Computed values

| crystal | symmetry | case | method | remark | result |
|---|---|---|---|---|---|
| an extra Bi atom in amorphous Al2O3 | - | charge -1, Fermi level at mid-gap, mean over cells' lowest sites | r2SCAN+rVV10 on r2SCAN geometries | not checked against measurements; a learned potential made the glass | solution energy (against bulk Bi) 4.21 eV; solution energy (against a free Bi atom) 1.67 eV |
| amorphous TiO2 | - | one He atom, at one cell's lowest site, centred 2.58 Å from the nearest atom of the undisturbed glass, closest contact He to O 2.62 Å | r2SCAN+rVV10 | not checked against measurements; a learned potential made the glass | solution energy (from the free gas, negative if bound) 0.02 eV; zero-point correction to the solution energy 0.03 eV |
| organosilicate glass (SiCOH) with 25% of the bridging O atoms replaced by CH$_{2}$ (Si$_{32}$C$_{16}$O$_{48}$H$_{32}$ supercell) | - | one HF molecule, site of lowest insertion energy in one supercell, nearest atom of the unperturbed glass 2.03 Å from its center, tightest contact H–O 1.55 Å | rev-vdW-DF2 on r2SCAN+rVV10 geometries | not checked against measurements; the glass is a bond-switching model | solution energy (from the free gas, negative if bound) -0.52 eV |
| cubic RuAl | Pm$\bar{3}$m | F bound to the Ru vacancy, F adjacent to 2 Al and 2 Ru, including the cost of creating the vacancy, HF as F source with H$_{2}$ as by-product, elemental reservoir for the removed Ru | PBEsol on rescaled r2SCAN geometries | not checked against measurements | solution energy (without zero-point energy) 2.65 eV; solution energy (with zero-point energy from r2SCAN) 2.58 eV |
| tetragonal CuAl$_{2}$ | I4/mcm | tin dopant on a copper site (SnCu) | optB86b-vdW on r2SCAN geometries | not checked against measurements | solution energy (against bulk Sn and bulk Cu) 1.89 eV |
| cubic Mo | Im$\bar{3}$m | argon in an interstitial position (Ar$_\text{i}$), most favorable site, Ar coordination: 4 Mo, reference state: Ar(g) | r2SCAN+rVV10 on rescaled r2SCAN geometries | not checked against measurements | solution energy (without zero-point energy) 12.80 eV; solution energy (with zero-point energy from r2SCAN) 12.87 eV |
| cubic WN | Pm$\bar{3}$m | ruthenium dopant on a nitrogen site (RuN) | RPBE on r2SCAN geometries | not checked against measurements | solution energy (against bulk Ru and N2) 2.39 eV |
| cubic Ir | Fm$\bar{3}$m | bromine in an interstitial position (Br$_\text{i}$), ground-state site, Br–Ir coordination number 4, bromine uptake from HBr with H$_{2}$ evolution | r²SCAN | not checked against measurements; the small cell strains the interstitial, raising its energy | solution energy (without zero-point energy) 11.56 eV; solution energy (with zero-point energy) 11.60 eV |